DFT results

| Formula | Space group | Theory | Result |
|---|---|---|---|
| VSbF2 | C2/m | r²SCAN+U+rVV10 | calculated fundamental gap including spin–orbit effects 0.00 eV |
| CaMg$_5$Se$_6$ | C2/m | r2SCAN | bulk elastic modulus 63 GPa |